Calculated properties

Cr4Ru (space group I4/m), -1% biaxial strain in the (001) plane by DFT-r2SCAN => a 6.373 Å, lattice constant c 2.877 Å, mass per unit volume 8.782 g/cm³, average distance from each atom to its closest neighbor 2.455 Å, shortest Cr nearest-neighbour distance 2.433 Å, longest Cr bond length in the first coordination shell 2.961 Å
In3AlP3As (space group Pmm2) by r2SCAN0 => computed bandgap 2.45 eV
ZrTa2CN2 (space group I4mm) by r2SCAN+SOC (remark: doubtful: it includes the strain energy of another functional's geometry) => formation energy per atom -1.21 eV atom⁻¹
MgHgS2 (space group Pmc21) by PET-OMAD-S (machine-learned potential) (remark: without LO-TO splitting) => highest Γ-point phonon frequency 346 cm-1
Y3Ga5O4 (space group C2) by DFT-HSE06 => computed bandgap 0.00 eV
NaGaPbO4 (space group I-4) by DFT-PBEsol => formation energy per atom -1.36 eV atom⁻¹
Zn4SSeTe2 (space group P-42m) by DFT-PBEsol (remark: doubtful) => average electronic part of the relative permittivity 8.122, average lattice thermal conductivity at 300 K 10.71 W m⁻¹ K⁻¹, lattice thermal conductivity perpendicular to the c axis at 300 K 10.94 W m⁻¹ K⁻¹, c-axis phonon thermal conductivity κph at T = 300 K 10.25 W m⁻¹ K⁻¹, average lattice thermal conductivity of the isotopically pure crystal at 300 K 11.08 W m⁻¹ K⁻¹, long-wavelength index of refraction (isotropic average) 2.850
rutile SnO2 (space group P42/mnm), -3% biaxial strain in the (110) plane by DFT-PBEsol => E(ε) − E(0) 39.36 meV/atom, average in-plane normal stress (+ tensile, − compressive) -17.94 GPa
MgSc2GeO6 (space group P-3m1), +1.6% biaxial strain in the (0001) plane by DFT-r2SCAN (remark: doubtful: differences from other cells or methods may come from unequal k-meshes, smearings or other settings; without LO-TO splitting) => highest Γ-point phonon frequency 781 cm-1
D022 VAl3 (space group I4/mmm), -0.5% biaxial strain in the (110) plane by DFT-r2SCAN (remark: without LO-TO splitting) => highest Γ-point phonon frequency 411 cm-1
LaAlSn (space group P-6m2) by HISS => V/N 26.4 Å³ per atom
BaMn2P2 (space group P-3m1) by DFT-HSE06 (remark: doubtful: it relaxed to a cell whose proportions differ from the given one's by over 8%; without LO-TO splitting) => highest Γ-point phonon frequency 279 cm-1